Calculated properties

- pristine Cu(111), Xe atom (no bond to the surface) of reacted XeF2 (split into Xe (with no bond to the surface) and 2 × F (on Cu)), coverage 1.14 × 10¹⁴ cm⁻²: r2SCAN ΔSCF on r2SCAN+rVV10 geometries (remark: its lab check passed, but had no case like this; other products may be lower) E_B(Xe 3d5/2) (E_F = 0, calibrated to one experimental line) 670.04 eV
- RuAl (space group #221), vacancy-mediated migration of Ta, at an Al lattice site with a paired Al vacancy, rich limits bounded by the pure elements or by spontaneously forming vacancies, no competing compounds included: optB86b-vdW on r2SCAN geometries (remark: the same calculation in r2SCAN missed its lab check; the vacancy wasn't relaxed in its final electronic state; diffusion in real samples may be far faster) Ru-rich activation energy for diffusion via equilibrium vacancies 6.39 eV, Al-rich activation energy for diffusion via equilibrium vacancies 7.65 eV
- SiHOC(CH3)(CHC(CH3)(O)) adsorbed on Ru(10-15): r2SCAN+rVV10//rev-vdW-DF2 (remark: the same calculation in rev-vdW-DF2 missed its lab check; a bond is so stretched that an adsorbate may be little more than its pieces; some starts fell apart, so it may be short-lived) E_f (vs. CH4(g), H2O(g), SiH4(g), H2(g)) 1.03 eV
- Si, C–Sb defect pair (C_{i}–Sb_{Si}), charge 0, spin 1/2, about Cs symmetry, nucleus: Si with 4 Si at 2.34 to 2.36 Å, 5.69 Å from the atom with the most spin, mean of 2 alike: HSE06 (remark: the isotropic part lacks core polarization) ²⁹Si Fermi contact term -13.5 MHz, anisotropic ²⁹Si hyperfine constant b (A∥ = a + 2b) -1.02 MHz
- a shorted capacitor of tetragonal (P4mm) KNbO3 (001) between LaO-ended LaNiO3(001) electrodes, 17 cation planes thick, ending in NbO2, cubic perovskite LaNiO3 strained to fit the film, abrupt single-domain model: PBEsol on r2SCAN+rVV10 geometries (remark: the same calculation in HSE06 missed its lab check; sensitive to the k-mesh; carriers spilled into the film in r2SCAN+rVV10, so barriers and fields reflect a pinned band edge, not the interface; rough, as the potential in the film isn't linear) Φ_n (P pointing away from the interface) -0.36 eV, electron SBH at the interface on the head side of the polarization vector -0.40 eV, p-type SBH (polarization away from the interface) 1.89 eV, hole Schottky barrier height with polarization pointing toward the interface 1.94 eV
- amorphous mixed oxide of indium, gallium and zinc in the atomic proportions 5:1:3, In atom (neighbours O at 2.11, 2.16, 2.17, 2.21 and 2.46 Å; nearest metal Zn at 3.02 Å; 2.11 Å from the defect) at an O vacancy (charge +1; the missing O was bonded to 3 In and 1 Zn; nearest metals Zn at 1.9 Å, In at 2.1 Å, In at 2.2 Å, In at 2.8 Å and Zn at 3.0 Å): LAK on r2SCAN geometries (remark: a learned potential made the glass; it may ionize in a larger cell; this form is never the stable one in HSE06) s-orbital spin population in the atom's PAW sphere 0.054 electrons, n_p↑ − n_p↓ within the atomic PAW sphere 0.035 electrons, d-orbital spin population in the atom's PAW sphere 0.008 electrons
- gaseous LaCl2(NEtMe): PBE0-D3(BJ) distance from the central La to the ligand Cl atom 2.624 Å, distance from the central La to the ligand N atom 2.203 Å, q(La) of the central atom, IAO 1.16 e, atoms-in-molecules (AIM) charge of the central La atom 2.06 e
- gas-phase reaction AuMe(N2) → AuMe + N2: r2SCAN-D4//PBE0-D3(BJ) (remark: this method missed its lab check) bond strength as the dissociation enthalpy at T = 298 K 70.3 kJ/mol